r2SCAN meta-GGA gives MgIrIn4 (Pmma, no. 51) a closest Ir–In contact distance of 2.64 Å and a closest Mg–Ir contact distance of 2.67 Å. r2SCAN meta-GGA gives Sr4ZnIn3 (P4/mmm, no. 123) a real part ε_1 of the complex permittivity for 633 nm light of -7.2 and an imaginary dielectric function ε_2(633 nm) of 12. r²SCAN+rVV10 gives BaAl4Se7 (Pc, no. 7) a second-order elastic constant C44 of 8.3 GPa, a second-order elastic constant C55 of 22.5 GPa, a second-order elastic constant C66 of 18.4 GPa, a second-order elastic constant C15 of -0.2 GPa, a second-order elastic constant C25 of 0.6 GPa and a second-order elastic constant C35 of -0.6 GPa. r2SCAN meta-GGA predicts that BaMg2RhGa (P4/mmm, no. 123) has an absorption cross section per unit volume of a small sphere in water from 400 to 700 nm of 13 μm²/μm³ and an absorption cross section per unit volume of a small sphere in water from 700 to 1350 nm of 7.3 μm²/μm³. r2SCAN meta-GGA gives LaAl8 (I4/mmm, no. 139) a mean net atomic charge of La from Bader analysis of 0.96 e and a mean net atomic charge of Al from Bader analysis of -0.12 e. r²SCAN+rVV10 gives SrHI (P4/nmm, no. 129) a valence-band separation E_v1 − E_v2 of 0.70 eV. r2SCAN meta-GGA gives Pt6Zn8Ga (R-3, no. 148) a colour parameter L* of 80, an a* value of 5, a b* (CIELAB color) of -2 and a C* (CIELAB color) of 5. r²SCAN+rVV10 gives NiZr2Te4 (Cm) a tellurium 5p occupation number per atom of 4.4 and a Te 5p-band center vs. E_F (occupied states) of -3.44 eV. r²SCAN+rVV10 gives C9H10N2O5 (P-1, no. 2) a closest H–O contact distance of 1.00 Å, a closest H–N contact distance of 1.01 Å, a closest C–H contact distance of 1.08 Å, a closest C–O contact distance of 1.21 Å and a closest C–N contact distance of 1.32 Å. r2SCAN meta-GGA predicts that BaAg3In3 (Pmmn) has a mean Bader atomic volume of barium of 27.6 Å^3, a mean Bader atomic volume of silver of 23.8 Å^3 and a mean Bader atomic volume of indium of 24.6 Å^3. r²SCAN+rVV10 gives Sr2YS3 (Fddd, no. 70) a density of states at the Fermi level of 0.29 per eV per atom. r2SCAN meta-GGA predicts that SrLaNi2As2 (P-3m1, no. 164) has an interband ε_2 averaged over 800–2500 nm of 18. r2SCAN meta-GGA gives Na2TiTe3O12 (C2/m, no. 12) a ΔE_hull of 0.0 meV per atom, a cohesive energy E_c of 4.27 eV atom⁻¹, a density ρ of 4.29 g/cm^3 and a formation energy with SOC of -1.603 eV atom⁻¹. r2SCAN meta-GGA gives Ti3Co2Pt (P4/mmm, no. 123) a Co-site V_zz of 0.57 ×10²¹ V/m², a cobalt electric field gradient (EFG) asymmetry parameter of 0.00, a magnitude of e²qQ/h at the Co site of 5.76 MHz and a Co NQR frequency ν_NQR (highest line) of 1.23 MHz. r2SCAN meta-GGA gives TlAtO3 (R3m, no. 160) an oxygen 2p occupation number per atom of 4.9 and an occupied O 2p band center relative to the valence band maximum of -2.44 eV. r2SCAN meta-GGA gives SrCaPt (Pnma) a second-order elastic constant C44 of 24.6 GPa, a second-order elastic constant C55 of 17.5 GPa and a second-order elastic constant C66 of 25.0 GPa.